Simulation summary

Crystal, System, Functional, Remark, Stable charge state at the VBM of amorphous InGaZn4O7 [e], Thermodynamically stable charge state for EF at the a-InGaZn4O7 CBM [e]
interstitial O near the interface of amorphous HfO2 on amorphous InGaZn4O7, "5.1 Å into the amorphous InGaZn4O7 from interface 2, bonded to 2 Ga + 2 Zn at charge 0, bonded to 2 Ga + 2 Zn at charge -2", HSE06, one site in one model; shallow levels aren't counted; the defect moves or rebonds away from this site, 0.00, -2